DFT results

- Cu₂SiS₃ in Cmc2₁, No. 36, F atom occupying a S lattice site, Wyckoff position 4a (0, 0.34, 0.84): r2SCAN with HSE06 band edges number of unpaired electrons in the +1 charge state 0.00, number of unpaired electrons in the 0 charge state 1, number of unpaired electrons in the -1 charge state 0.00